{"formula": "cubic CuRh5S8", "sg": "F-43m", "xc": "r²SCAN", "principal EFG component Vzz at the Cu site [×10²¹ V/m²]": 0.03}
{"formula": "monoclinic Zn(O2)F2", "sg": "P2/c", "xc": "r²SCAN+rVV10", "principal EFG component Vzz at the Zn site [×10²¹ V/m²]": 3.75, "quadrupole asymmetry parameter for zinc": 0.02, "Zn quadrupolar coupling magnitude [MHz]": 11.1, "highest Zn NQR frequency [MHz]": 3.32, "principal EFG component Vzz at the O site [×10²¹ V/m²]": 14.3, "quadrupole asymmetry parameter for oxygen": 0.01}
{"formula": "orthorhombic MnAs2", "sg": "Pnnm", "xc": "r²SCAN", "principal EFG component Vzz at the Mn site [×10²¹ V/m²]": 2.13, "quadrupole asymmetry parameter for manganese": 0.99, "Mn quadrupolar coupling magnitude [MHz]": 17.0, "highest Mn NQR frequency [MHz]": 4.51, "principal EFG component Vzz at the As site [×10²¹ V/m²]": 12.3, "quadrupole asymmetry parameter for arsenic": 0.61}
{"formula": "triclinic CuZn2WO6", "sg": "P1", "xc": "r²SCAN+U", "principal EFG component Vzz at the Cu site [×10²¹ V/m²]": -14.2, "quadrupole asymmetry parameter for copper": 0.07, "Cu quadrupolar coupling magnitude [MHz]": 75.6, "highest Cu NQR frequency [MHz]": 37.8, "principal EFG component Vzz at the W site [×10²¹ V/m²]": -25.5, "quadrupole asymmetry parameter for tungsten": 0.30}